Calculations on rhombohedral SrBi₂SnO₆ (R3) ((10-10)-plane biaxial strain: -2.4%) with r2SCAN yield a mean electron mass of 1.00 electron masses.

Calculations on trigonal Zr₃Pt₂S₇Se₃ (P3m1) with r2SCAN+D3(BJ) (remark: doubtful: the gap is so narrow that the bands may be inverted) yield a mean electron mass of 0.69 electron masses.

Calculations on orthorhombic C₆H₆O₇ (P2₁2₁2₁) (under an applied pressure of 2 GPa) with LDA (remark: doubtful) yield a mean electron mass of 5.09 electron masses.

Calculations on cubic Kr (Fm-3m) (under an applied pressure of 4 GPa) with r2SCAN+D3(BJ) yield a mean electron mass of 0.37 electron masses. In experiments on Kr (solid, Fm-3m) at ambient pressure, the electron mass is 0.5 m_e (from Wannier series of methyl iodide impurity, impurity absorption spectra).

Calculations on monoclinic ordered MgTe₀.₃₇₅Se₀.₆₂₅ (Cm) with rVV10 yield a mean electron mass of 0.19 electron masses.

Calculations on GaBP2 (R3m) with vdW-DF-C09 yield a mean electron mass of 0.37 electron masses.

With r2SCAN, we obtain for tetragonal InAlB₂N₄ (I-42m) a mean electron mass of 0.34 electron masses.

With LDA, we obtain for rhombohedral InGaAl₃P₅ (R3m) a mean electron mass of 0.35 electron masses.

With r2SCAN+D3(BJ), we obtain for monoclinic C₃₈H₂₂ (P2₁/c) (under an applied pressure of 2 GPa) (remark: doubtful: the cell isn't fully relaxed) a mean electron mass of 2.65 electron masses.

With vdW-DF2, we obtain for Mg2CdSn3O6 (Cm) (+2.25% shear strain between [100] and [010]) a mean electron mass of 0.36 electron masses.

With r2SCAN, we obtain for tetragonal Cd₂Zn₂SeTe₃ (P-4m2) a mean electron mass of 0.10 electron masses.

Calculations on C12H8AgN5O3 (C2) (at 4 GPa) with TASK yield a mean electron mass of 1.95 electron masses.

Calculations on orthorhombic BiNbO₄ (Cmc2₁) (uniaxially strained by +1% along [100]) with PBEsol yield a mean electron mass of 0.76 electron masses.

With EV93, we obtain for tetragonal Ba₄ZnO₅ (I4) a mean electron mass of 0.49 electron masses.

With LDA, we obtain for monoclinic C₂₂F₁₄ (P2₁/c) ((010)-plane biaxial strain: -3%) a mean electron mass of 3.02 electron masses.

With PBEsol, we obtain for cubic KSbF₆ (Fm-3m) (uniaxially strained by +1.5% along [001]) a mean electron mass of 1.12 electron masses.

With rSCAN, we obtain for PbNbNO2 (P4/mmm) (remark: doubtful: the gap is so narrow that the bands may be inverted) a mean electron mass of 0.48 electron masses.

Calculations on RbYIn2Br6 (R3) (on the lattice of RbYIn2Cl6) with r2SCAN (remark: doubtful: it relaxed to a cell whose proportions differ from the given one's by over 8%) yield a mean electron mass of 0.88 electron masses.

With r2SCAN+D3(BJ), we obtain for C10H8Cl2F2N2Pt (P-1) a mean electron mass of 2.43 electron masses.

Calculations on tetragonal Pb₄ZnS₅ (I4) (lattice fixed to that of Pb₄CdS₅) with WC yield a mean electron mass of 0.27 electron masses.

Calculations on cubic Xe (Fm-3m) (under an applied pressure of 2 GPa) with PBEsol+D3 yield a mean electron mass of 0.31 electron masses.

Calculations on cubic Rb₃TaTe₄ (I-43m) with r2SCAN yield a mean electron mass of 0.84 electron masses.

With r2SCAN, we obtain for tetragonal CsKNa₂Mg₄As₄ (I4mm) a mean electron mass of 0.17 electron masses.

With LDA, we obtain for triclinic HfPtSe₄ (P1) a mean electron mass of 0.67 electron masses.